First-principles data

Formula	Space group	Case	Method	Result
Zn8S7Se	P3m1, no. 156	-	PBE+D3	theoretical Eg 1.87 eV
CoRuTaTi	F-43m, no. 216	at a pressure of 2 GPa	MACE-MPA-0 (machine-learned potential)	volume per atom 14.6 Å3/atom
InB2N3	Cmc21	-	PBEsol	lowest zone-centre optic mode frequency (negative when imaginary) 85.85 cm^-1
ZnMgO2	P3m1, no. 156	+2% isotropic strain within the (0001) plane	LDA	electron effective mass m* 0.28 m₀
GdCo6Si6	P6/mmm	-	PBE+U	formation enthalpy -0.53 eV/atom
TaTiO4	P-4m2, no. 115	at a pressure of 12 GPa	PET-OMat-S (machine-learned potential)	volume per atom 9.8 Å3/atom
AlRh3	P-6m2, no. 187	-	LAK	density of states N(E) averaged over approximately EF ± 0.2 eV 1.117 states/eV per atom; average Fermi velocity 3.166 10⁵ m/s
BaSrZr2O6	P4/mmm	+2.4% uniaxial strain along [001]	PBE	electron effective mass m* 0.52 m₀